At the DLPNO-CCSD(T)/CBS//B3LYP-D4 plus ωB97M-V/SMD solvation level, the aqueous reaction H2O2 + H16Si10 (SMILES [SiH2]1[SiH]2[SiH2][SiH]3[SiH2][SiH]1[SiH2][SiH]([SiH2]2)[SiH2]3) → H2O + H16OSi10 (SMILES O[SiH]1[SiH]2[SiH2][SiH]3[SiH2][SiH]([SiH2]2)[SiH2][SiH]1[SiH2]3) (undissociated solutes at 1 mol L⁻¹ in pure water, no explicit solvent molecules) (remark: checked against only a few measurements) shows a Δ_rG(25 °C) of -411.4 kJ/mol.

According to LC-ωPBE-D3(BJ)/SMD//B3LYP-D4, the aqueous reaction H3PO4 + Ge(OH)3(NHGe(OH)3) → P(O)(OH)2(OGe(OH)3) + Ge(OH)3(NH2) (undissociated solutes at 1 mol L⁻¹ in pure water, no explicit solvent molecules) (remark: checked against only a few measurements) has a Δ_rG(25 °C) of -14.2 kJ/mol.

At the DLPNO-CCSD(T)/CBS//B3LYP-D4 plus ωB97M-V/SMD solvation level, the aq. reaction producing H₂O + Si(OH)₃(OOH) from H₂O₂ + Si(OH)₄ (undissociated solutes at 1 mol L⁻¹ in pure water, no explicit solvent molecules) (remark: checked against only a few measurements) shows a Δ_rG(25 °C) of 22.7 kJ/mol.

At the PBE0-D3(BJ)/SMD//B3LYP-D4 level, the aqueous reaction H2O + Si(OH)3(OGe(OH)3) → Si(OH)4 + Ge(OH)4 (undissociated molecules at 1 mol/L in pure water, no explicit solvent) (remark: checked against only a few measurements) shows a Δ_rG(25 °C) of -4.3 kJ/mol.

According to ωB97M-V/SMD//B3LYP-D4, the aqueous reaction HF + [SiH(OH)(BH3)(SiH3)]⁻ → [SiF(OH)(BH3)(SiH3)]⁻ + H2 (undissociated molecules at 1 mol/L in pure water, no explicit solvent) (remark: ωB97M-V favors borates' fluorination far too much, to judge by measurements; the continuum hydrates HF too weakly; continuum solvation is poor at so high a charge) has a Δ_rG(25 °C) of -121.1 kJ/mol and an electronic energy change of the reaction of -119.7 kJ/mol.

According to r2SCAN-D4/SMD//B3LYP-D4, Si(OH)₂(CH₃)₂ + H₃PO₄ → Si(OH)(CH₃)₂(OP(O)(OH)₂) + H₂O in water (undissociated solutes at 1 mol L⁻¹ in pure water, no explicit solvent molecules) (remark: checked against only a few measurements) has a Δ_rG(25 °C) of -1.4 kJ/mol.

According to ωB97M-V/SMD//B3LYP-D4, the aqueous reaction H3PO4 + Sn(OH)3(OSn(OH)3) → Sn(OH)3(OP(O)(OH)2) + Sn(OH)4 (undissociated molecules at 1 mol/L in pure water, no explicit solvent) (remark: checked against only a few measurements) has a Δ_rG(25 °C) of -15.8 kJ/mol and an electronic energy change of the reaction of -6.9 kJ/mol.

At the r2SCAN-D4/SMD//B3LYP-D4 level, the formation of Si(OH)₃(OP(O)(OH)₂) and Al(OH)₃(H₂O) from Si(OH)₃(OAl(OH)₂(H₂O)) and H₃PO₄ in water (undissociated solutes at 1 mol L⁻¹ in pure water, no explicit solvent molecules) (remark: checked against only a few measurements) shows a Δ_rG(25 °C) of 26.0 kJ/mol.

At the r2SCAN-D4/SMD//B3LYP-D4 level, the aqueous reaction H11N5Si3 (SMILES N[Si]1(N)N[SiH2]N[SiH2]N1) + H2O → Si(OH)(NH2)2(NHSiH2NHSiH2NH2) (undissociated molecules at 1 mol/L in pure water, no explicit solvent) (remark: checked against only a few measurements) shows a Δ_rG(25 °C) of -36.2 kJ/mol.

According to r2SCAN-D4/SMD//B3LYP-D4, the aqueous reaction H3PO4 + Sn(OH)3(OGa(OH)2(H2O)) → P(O)(OH)2(OGa(OH)2(H2O)) + Sn(OH)4 (undissociated molecules at 1 mol/L in pure water, no explicit solvent) (remark: checked against only a few measurements) has a Δ_rG(25 °C) of -36.0 kJ/mol.

According to PBE0-D3(BJ)/SMD//B3LYP-D4, Si(CH₃)(OSiH₃)₃ + H₃PO₄ → Si(CH₃)(OSiH₃)₂(OP(O)(OH)₂) + SiH₃(OH) in water (undissociated solutes at 1 mol L⁻¹ in pure water, no explicit solvent molecules) (remark: checked against only a few measurements) has a Δ_rG(25 °C) of 9.1 kJ/mol.

At the ωB97M-V/C-PCM//B3LYP-D4 level, the aqueous reaction CH3C(O)OOH + GeH(GeH3)3 → CH3COOH + GeH(GeH3)2(OGeH3) (undissociated molecules at 1 mol/L in pure water, no explicit solvent) (remark: checked against only a few measurements) shows a Δ_rG(25 °C) of -329.8 kJ/mol.

At the ωB97M-V/C-PCM//B3LYP-D4 level, the aqueous reaction H2O2 + As(OH)2(OAs(OH)2) → As(OH)2(OOH) + As(OH)3 (undissociated molecules at 1 mol/L in pure water, no explicit solvent) (remark: checked against only a few measurements) shows a Δ_rG(25 °C) of 2.3 kJ/mol.

According to DLPNO-CCSD(T)/CBS//B3LYP-D4 plus ωB97M-V/SMD solvation, the aqueous reaction H3PO4 + H8O6Si4 (SMILES O[Si]1(O)O[SiH2]O[SiH2]O[SiH2]O1) → Si(OH)2(OP(O)(OH)2)(OSiH2OSiH2OSiH2OH) (undissociated solutes at 1 mol L⁻¹ in pure water, no explicit solvent molecules) (remark: checked against only a few measurements) has a Δ_rG(25 °C) of 27.4 kJ/mol.

According to ωB97M-V/C-PCM//B3LYP-D4, the aqueous reaction H13FSi9 (SMILES F[Si]12[SiH2][SiH]3[SiH2][SiH]([SiH2][SiH]1[SiH2]3)[SiH2]2) + H2O → H15FOSi9 (SMILES O[Si]1(F)[SiH2][SiH]2[SiH2][SiH2][SiH2][SiH]([SiH2]2)[SiH2]1) (undissociated molecules at 1 mol/L in pure water, no explicit solvent) (remark: checked against only a few measurements) has a Δ_rG(25 °C) of -79.5 kJ/mol.

At the ωB97M-V/C-PCM//B3LYP-D4 level, the aqueous reaction H2O + Zn(OH)(OGa(OH)2(H2O))(H2O)2 → Ga(OH)3(H2O) + Zn(OH)2(H2O)2 (undissociated molecules at 1 mol/L in pure water, no explicit solvent) (remark: checked against only a few measurements) shows a Δ_rG(25 °C) of 85.1 kJ/mol.

At the PBE0-D3(BJ)/SMD//B3LYP-D4 level, the aqueous reaction NH2OH + Mo(O)2(OH)(OMo(O)2(OH)) → Mo(O)2(OH)(ONH2) + Mo(O)2(OH)2 (undissociated molecules at 1 mol/L in pure water, no explicit solvent) (remark: checked against only a few measurements) shows a Δ_rG(25 °C) of -23.5 kJ/mol.

At the r2SCAN-D4/SMD//B3LYP-D4 level, the aq. reaction producing GeH₂F(GeH₃) + GeH₄ from HF + GeH₂(GeH₃)₂ (undissociated solutes at 1 mol L⁻¹ in pure water, no explicit solvent molecules) (remark: checked against only a few measurements; the continuum hydrates HF too weakly) shows a Δ_rG(25 °C) of -23.6 kJ/mol.

According to LC-ωPBE-D3(BJ)/SMD//B3LYP-D4, the aqueous reaction H2O + Si(OH)3(OSi(OH)2(OSi(OH)3)) → Si(OH)4 + Si(OH)3(OSi(OH)3) (undissociated solutes at 1 mol L⁻¹ in pure water, no explicit solvent molecules) (remark: checked against only a few measurements) has a Δ_rG(25 °C) of 8.7 kJ/mol.

At the ωB97M-V/C-PCM//B3LYP-D4 level, the aq. reaction producing SiF(GeH₃)(SiH₃)₂ + H₂ from HF + SiH(GeH₃)(SiH₃)₂ (undissociated solutes at 1 mol L⁻¹ in pure water, no explicit solvent molecules) (remark: checked against only a few measurements) shows a Δ_rG(25 °C) of -71.0 kJ/mol.

At the DLPNO-CCSD(T)/CBS//B3LYP-D4 plus ωB97M-V/SMD solvation level, H₃PO₄ + In(OH)₂(SbH₂)(H₂O) → P(O)(OH)₂(OIn(OH)₂(H₂O)) + SbH₃ in water (undissociated solutes at 1 mol L⁻¹ in pure water, no explicit solvent molecules) (remark: checked against only a few measurements) shows a Δ_rG(25 °C) of 10.4 kJ/mol.

At the ωB97M-V/SMD//B3LYP-D4 level, the aq. reaction producing GeH₂(OH)₂ + SnH₄ from H₂O + GeH₂(OH)(SnH₃) (undissociated solutes at 1 mol L⁻¹ in pure water, no explicit solvent molecules) (remark: checked against only a few measurements) shows a Δ_rG(25 °C) of -8.8 kJ/mol and an electronic energy change of the reaction of 8.8 kJ/mol.

According to DLPNO-CCSD(T)/CBS//B3LYP-D4 plus ωB97M-V/SMD solvation, the conversion of HF + Ti(OH)₂(OOH)(NHTi(OH)₃) to TiF(OH)₂(OOH) + Ti(OH)₃(NH₂) in water (undissociated solutes at 1 mol L⁻¹ in pure water, no explicit solvent molecules) (remark: checked against only a few measurements; the continuum hydrates HF too weakly) has a Δ_rG(25 °C) of -100.4 kJ/mol.

At the ωB97M-V/C-PCM//B3LYP-D4 level, the aq. reaction producing SiH₃(OH) + SiF(OH)(OSiH₃)₂ from HF + Si(OH)(OSiH₃)₃ (undissociated solutes at 1 mol L⁻¹ in pure water, no explicit solvent molecules) (remark: checked against only a few measurements) shows a Δ_rG(25 °C) of -24.2 kJ/mol.